Formula, Symmetry, System, Theory, Calculated E_g^dir [eV], experimental value
InS, -, "sheet, on the lattice of InSe", PBE0@PBE, 3.631, -
RbBiO2, #166, -, HSE06@PBE, 2.742, -
ScIn2GaO6, R3, "-3.6% biaxial strain in the (0001) plane, other dimensions held", HSE, 4.449, -
CaPbW2O8, #82, at 15 GPa, HSE, 3.565, -
ordered In0.5Al0.5P, #115, +1.6% biaxial strain in the (001) plane, HSE06@PBE, 2.272, "In0.5Al0.5P (alloy, F-43m): smallest direct gap = 2.61 eV (film, 6e+17 carriers per cm³, p-type cladding layer in laser structure, photoreflectance)"
MgCdTe2, P3m1, -, HSE06@PBE, 2.081, -
LiBGeO4, I-4, -1.2% biaxial strain in the (001) plane, HSE06@PBE, 6.986, -
ordered Hf0.5Zr0.5O2, #65, +3% uniaxial strain along [001], GW (G₀W₀@PBEsol), 5.202, -